{"formula": "bare Ru(0001)", "case": "C atom (in C6H18N3Ti; bonded to 3 H and N; C-N 1.44 Å) of the adsorbed product of the step Ti(NMe2)4 → Ti(NMe2)3* + NMe2*, coverage 0.99 per nm²", "xc": "r2SCAN ΔSCF on r2SCAN+rVV10 geometries", "remark": "not checked against measurements; the product may have lower forms; the hole is probably overscreened in this small cell", "C 1s core-electron binding energy shift (ΔCEBE) referenced to C attached to 3 H and one N in gaseous Ti(N(CH3)2)4 after addition of the work function of the surface without adsorbates [eV]": -0.27, "final-state (screening) part of the C 1s shift (relative to C bonded to 3 H and N in gaseous Ti(NMe2)4, after adding the adsorbate-free surface's work function) [eV]": -1.77}
{"formula": "bare Ge(100), with buckled dimers (p(2×2))", "case": "C atom (bonded to 3 H and C; one of 2 alike) of intact adsorbed iPrOH, coverage 0.78 per nm²", "xc": "HSE06 ΔSCF on r2SCAN+rVV10 geometries", "remark": "not checked against measurements", "core-level C 1s binding-energy shift (relative to C bonded to 3 H and C in gaseous iPrOH) [eV]": -0.77}
{"formula": "Si₃N₄ (amorphous, 4.3 NH₂ + 4.3 NH per nm²)", "case": "C atom (in C4H8O; bonded to 2 H and 2 C; one of 2 alike) of reacted butanal (inserted into a surface Si-N bond), surface concentration Γ = 0.86 nm⁻²", "xc": "HSE06 ΔSCF on r2SCAN+rVV10 geometries", "remark": "not checked against measurements; one small patch, and a learned potential made the glass; the surface is metastable, as it has a lower form; other products may be lower", "core-level C 1s binding-energy shift (relative to C bonded to 2 H and 2 C in gaseous butanal, 1.50 and 1.52 Å from its heavy neighbours) [eV]": -2.07}
{"formula": "bare (010) surface of NiSi (space group Pnma, b < a and b < c)", "case": "C atom (bonded to H and 2 O, and to Si of the surface) of intact adsorbed HCOOH, surface concentration Γ = 0.89 nm⁻²", "xc": "r2SCAN ΔSCF on r2SCAN+rVV10 geometries", "remark": "not checked against measurements; the thin slab distorts; the surface is metastable, as it has a lower form", "work-function-corrected C 1s binding-energy shift (φ of the adsorbate-free surface added) relative to C coordinated by H and 2 O in the free HCOOH molecule [eV]": -4.25, "initial-state part of the C 1s shift (relative to C bonded to H and 2 O in gaseous HCOOH, after adding the adsorbate-free surface's work function) [eV]": -0.31, "final-state (screening) part of the C 1s shift (relative to C bonded to H and 2 O in gaseous HCOOH, after adding the adsorbate-free surface's work function) [eV]": -3.94}
{"formula": "diamond cubic Si", "case": "Cᵢ–Sn(Si), charge 0, atom: C with 3 Si at 1.74 to 1.79 Å, part of the defect", "xc": "HSE06 ΔSCF on r2SCAN geometries", "remark": "such values missed their lab check; one k-point can split like atoms by about 0.3 eV", "C 1s binding energy minus that of carbon substituting for silicon in charge state 0 [eV]": -2.65}
{"formula": "amorphous SiO₂ surface at a coverage of 4.1 Si-CH₃ groups per nm²", "case": "C atom (in C2H6Ga; bonded to 3 H and Ga; one of 2 alike) of reacted GaMe3 (split into C2H6Ga (on O) and CH3 (on Si)), surface concentration Γ = 0.69 nm⁻²", "xc": "PBEsol ΔSCF on r2SCAN+rVV10 geometries", "remark": "not checked against measurements; one small patch, and a learned potential made the glass; other products may be lower", "chemical shift ΔEb of the C 1s core level relative to C with 3 H and one Ga as bonded neighbours in an isolated Ga(CH3)3 molecule [eV]": -0.24}
{"formula": "bare Mo(110)", "case": "C atom (bonded to 2 H and C, and to 2 Mo of the surface) of intact adsorbed C2H4, coverage 0.89 per nm²", "xc": "PBEsol ΔSCF on r2SCAN+rVV10 geometries", "remark": "not checked against measurements; at best metastable, as a reacted form is lower", "ΔBE(C 1s) vs. C bonded to 2 H and C in C₂H₄(g) after adding Φ of the adsorbate-free surface [eV]": -2.10}
{"formula": "non-crystalline Al₂O₃ carrying 7.2 OH per nm² of surface", "case": "C atom (bonded to 3 H and C; C-C 1.49 Å) of intact adsorbed acetone, surface concentration Γ = 0.90 nm⁻²", "xc": "HSE06 ΔSCF on r2SCAN+rVV10 geometries", "remark": "not checked against measurements; one small patch, and a learned potential made the glass; the surface is metastable, as it has a lower form", "core-level C 1s binding-energy shift (relative to C bonded to 3 H and C in gaseous acetone) [eV]": 0.53}